{"formula": "monoclinic Sc₆Zn₂CS", "sg": "C2/m", "xc": "r2SCAN meta-GGA", "mean bond length at the C site for 6-fold coordination [Å]": 2.299, "mean bond length at the S site for 6-fold coordination [Å]": 2.519}
{"formula": "cubic perovskite BaMoO3", "sg": "Pm-3m", "xc": "r2SCAN+D3(BJ)+SOC", "D(E) averaged from about 0.4 eV below to about 0.4 eV above E_F [states/eV per atom]": 0.401}
{"formula": "Sn4CdHg3Se8", "sg": "R3m", "xc": "PET-MAD-S 1.6+D3(BJ) (machine-learned potential)", "formation energy [eV atom⁻¹]": -0.3}
{"formula": "Ca2IrRhSi2", "sg": "P21/m", "xc": "r2SCAN meta-GGA", "mean atomic volume [Å3/atom]": 20}
{"formula": "orthorhombic ordered In₀.₅Al₀.₅S", "sg": "Ima2", "case": "(0 1 0) facet, 13.5 Å thick film", "xc": "HSE06 hybrid DFT", "calculated minimum vertical band gap [eV]": 1.809}
{"formula": "cubic Fr₂AgTlI₆", "sg": "Fm3̄m", "case": "Cd-for-Tl substitution, 1/4 substitution", "xc": "r2SCAN meta-GGA", "remark": "doubtful", "D(E) averaged from about 0.4 eV below to about 0.4 eV above E_F [states/eV per atom]": 0.481}
{"formula": "tetragonal MgV₂O₄", "sg": "I4₁/amd", "case": "Pt-for-vanadium substitution, 1/8 substitution", "xc": "HSE06 hybrid DFT", "D(E) averaged from about 0.4 eV below to about 0.4 eV above E_F [states/eV per atom]": 0.058, "spin polarization near E_F [%]": 99.37, "total magnetic moment per cell [μ_B]": 3, "largest on-site spin moment [μ_B]": 1.797}
{"formula": "monoclinic NbWS₃Te", "sg": "Pm", "case": "neutral S vacancy defect (site 2 of 3), pure-element reservoirs, 36-atom supercell", "xc": "rVV10", "formation energy [eV]": 3.0}
{"formula": "WRu6Al5", "sg": "Cmmm", "xc": "r2SCAN meta-GGA", "mean atomic volume [Å3/atom]": 14}
{"formula": "monoclinic CoAlCl₆", "sg": "C2", "case": "isolated sheet, 1-layer slab", "xc": "GW (G₀W₀@r2SCAN)", "calculated bandgap [eV]": 4.9}
{"formula": "Ga7AlTe4Se4", "sg": "P3m1", "case": "neutral Ga vacancy (site 6 of 7), 48-atom cell, from the pure elements", "xc": "rVV10", "remark": "doubtful: a label or description may not fit the structure that was computed", "formation energy [eV]": 1.6}
{"formula": "tetragonal ordered Sr₀.₂₅Ca₀.₇₅Pd", "sg": "P4/mmm", "xc": "DFT (PBEsol)", "mean atomic volume [Å3/atom]": 22}